Ta5Rh in Cmmm, compare: structure by BEEF-vdW against the same structure relaxed again -> ΔE(BEEF-vdW) vs. the trial's reported lower-lying structure 27 meV/atom